{"compound": "ordered Hf0.5Zr0.5O2", "space_group": "P-4m2", "system": "lattice parameters set to HfTiO4 values", "method": "GGA-PBE", "calculated band gap [eV]": 4.40}